RPBE on rescaled PBEsol geometries run on Cu (Fm-3m), atomic Si_ads on the (111) face, Si* on the hcp site in the middle of the terrace (CN = 3 to terrace Cu), one adsorbate per 7.6 Å step length, non-reconstructed (332) vicinal slab, 11.7 Å terraces, close-packed B-step with a triangular microfacet (remark: not checked against measurements) finished: energy relative to its best terrace site = 0.04 eV